Simulation summary

K₂Zn₂Be₂Si₃O₁₁ (space group No. 74) | r2SCAN | me*[100]: 0.47 mₑ | electron effective mass along [010]: 0.56 mₑ | electron mass parallel to the c-axis: 0.62 mₑ
Ba₃CrTi₂O₉ (space group No. 12) | r2SCAN+U | electron effective mass along [010]: 0.56 mₑ | conduction-band effective mass at 20° from [101]: 0.73 mₑ
SrEuBr4 (space group P2/m) | r2SCAN+rVV10 | electron effective mass along [010]: 0.40 mₑ | effective mass of electrons at an angle of 5° to the normal of the (100) plane: 0.62 mₑ | electron mass 5° off the c-axis: 0.83 mₑ
C₁₉H₁₅N₃O (space group No. 2) | r2SCAN+rVV10 | conduction-band effective mass at 16° from the a axis: 1.9 mₑ | me* at 16° from the (010) plane normal: 3.1 mₑ | electron mass 3° off the c-axis: 18 mₑ
YZnInSe3 (space group Cmcm) | r2SCAN+rVV10 | me*[100]: 0.37 mₑ | electron effective mass along [010]: 0.81 mₑ | electron mass parallel to the c-axis: 1.6 mₑ
YSbS3 (space group P21/m) | r2SCAN+rVV10 | electron effective mass along [010]: 0.32 mₑ | electron effective mass at 8° from the normal to the ab plane: 1.9 mₑ | conduction-band effective mass at 8° from the a axis: 10 mₑ
RbLa₂Ti₂NbO₁₀ (space group No. 99) | r2SCAN | electron effective mass in the ab plane: 0.42 mₑ
C₄H₄Cl₆Ga₂N₂ (space group No. 14) | r2SCAN+rVV10 | electron mass parallel to the c-axis: 13 mₑ | electron effective mass along [010]: 36 mₑ
DyBr₃ (space group No. 12) | r2SCAN+rVV10 | electron effective mass along [010]: 0.75 mₑ | conduction-band effective mass at 8° from [101]: 0.93 mₑ | conduction-band effective mass at 11° from [101̄]: 1.8 mₑ
Mg₃CrN₃ (space group No. 194) | r2SCAN | electron effective mass in the ab plane: 1.3 mₑ | electron mass parallel to the c-axis: 6.2 mₑ
Li₂InRhO₄ (space group No. 10) | r2SCAN | electron effective mass at 8° from the normal to the ab plane: 0.80 mₑ | electron effective mass along [010]: 1.2 mₑ | conduction-band effective mass at 8° from the a axis: 1.2 mₑ
Cs2CdBr4 (space group P21/c) | r2SCAN+rVV10 | electron effective mass along [010]: 0.43 mₑ | effective mass of electrons at an angle of 2° to the normal of the (100) plane: 0.46 mₑ | electron mass 2° off the c-axis: 0.47 mₑ